amorphous GaZnO_x (Ga/Zn = 1/5), Zn atom (bonded to 4 O at 1.90 to 2.07 Å), defect-free, quenched sample 7 by r²SCAN (remark: such values missed their lab check; a learned potential made the glass) => ⁶⁷Zn quadrupolar coupling constant C_Q 23.4 MHz, ηQ 0.89
amorphous Ga-Zn oxide (Ga:Zn = 1:2), Zn atom (bonded to 3 O; to 4 O without the defect; 2.66 Å from the defect) at an O vacancy holding one H (charge +1; as H on metal; the missing O was bonded to 4 Zn; nearest metals Zn at 1.7 Å, Zn at 2.0 Å, Zn at 2.2 Å, Zn at 2.7 Å and Zn at 3.2 Å) by r²SCAN (remark: such values missed their lab check; a learned potential made the glass) => ⁶⁷Zn quadrupolar coupling constant C_Q 41.6 MHz, ηQ 0.81